First-principles data

a vacancy of O at the 180° domain wall on (010) in polar orthorhombic (Pca21) HfO2, with the tetragonal pattern kept and the polar layers in register, at +1% biaxial strain across the polar axis, charge +2, defect at (0.25, 0.75, 0.25) of the non-polar parent's cell, 3-fold O site, one defect per 53 Å² of wall, wall moving with oxygen staying in its cation tetrahedron by r2SCAN on r2SCAN+rVV10 geometries (remark: not checked against measurements) => E_b of the pristine domain wall (same wall area) 0.330 eV